Compound & Symmetry & System & Theory & Remark & Result \\
\hline
α-aluminum(III) oxide & - & point defect K_i & DD-RSH-CAM & - & nearest-neighbor K-O distance (charge state +1) 2.17 Å; nearest-neighbor K-O distance (charge state 0) 2.21 Å \\
rutile titanium(IV) oxide & P42/mnm, tetragonal & point defect K_i & r2SCAN & - & nearest-neighbor K-O distance (charge state +1) 2.27 Å; nearest-neighbor K-O distance (charge state 0) 2.28 Å \\
Si2ON2 & Cmc21 & K on Si's site & DD-RSH-CAM & - & nearest-neighbor K-O distance (charge state +3) 2.46 Å; K displacement from the ideal lattice site, charge state +3 2.72 Å; nearest-neighbor K-O distance (charge state +2) 2.34 Å; K displacement from the ideal lattice site, charge state +2 2.65 Å; nearest-neighbor K-O distance (charge state +1) 2.34 Å; K displacement from the ideal lattice site, charge state +1 2.36 Å \\
rutile SnO2 & P42/mnm & K on Sn's site & DD-RSH-CAM & - & nearest-neighbor K-O distance (charge state +1) 2.26 Å; K displacement from the ideal lattice site, charge state +1 0.50 Å; nearest-neighbor K-O distance (charge state -1) 2.31 Å; K displacement from the ideal lattice site, charge state -1 0.29 Å; nearest-neighbor K-O distance (charge state -2) 2.31 Å; K displacement from the ideal lattice site, charge state -2 0.22 Å \\
IGZO & R3m, rhombohedral & point defect K_Ga & HSE06 & - & nearest-neighbor K-O distance (charge state 0) 2.29 Å; K displacement from the ideal lattice site, charge state 0 0.70 Å; nearest-neighbor K-O distance (charge state -1) 2.28 Å; K displacement from the ideal lattice site, charge state -1 0.05 Å; nearest-neighbor K-O distance (charge state -2) 2.29 Å; K displacement from the ideal lattice site, charge state -2 0.15 Å \\
B-Ta2O5 & C2/c & interstitial K & HSE06 & - & nearest-neighbor K-O distance (charge state +1) 2.22 Å; nearest-neighbor K-O distance (charge state 0) 2.23 Å \\
t-zirconium(IV) oxide & - & point defect K_i & DD-RSH-CAM & - & nearest-neighbor K-O distance (charge state +1) 2.32 Å; nearest-neighbor K-O distance (charge state 0) 2.34 Å \\
α-quartz silicon(IV) oxide & P3221, trigonal & point defect K_i & DD-RSH-CAM & - & nearest-neighbor K-O distance (charge state +1) 2.43 Å; nearest-neighbor K-O distance (charge state 0) 2.41 Å \\
polar orthorhombic hafnium(IV) oxide & Pca21, orthorhombic & point defect K_i & DD-RSH-CAM & this charge state isn't settled & nearest-neighbor K-O distance (charge state -1) 2.25 Å \\
rhombohedral barium metatitanate & - & point defect K_i & HSE06 & this charge state isn't settled & nearest-neighbor K-O distance (charge state +1) 2.22 Å; nearest-neighbor K-O distance (charge state 0) 2.23 Å \\
alpha-molybdic anhydride & - & point defect K_i & HSE06 & - & nearest-neighbor K-O distance (charge state +1) 2.24 Å; nearest-neighbor K-O distance (charge state 0) 2.28 Å \\
zincite (zinc monoxide) & - & point defect K_i & r2SCAN & - & nearest-neighbor K-O distance (charge state +1) 2.27 Å \\
zircon (ZrSiO4) & - & point defect K_Zr & DD-RSH-CAM & this charge state isn't settled & nearest-neighbor K-O distance (charge state -2) 2.36 Å; K displacement from the ideal lattice site, charge state -2 0.04 Å; nearest-neighbor K-O distance (charge state -3) 2.35 Å; K displacement from the ideal lattice site, charge state -3 0.00 Å \\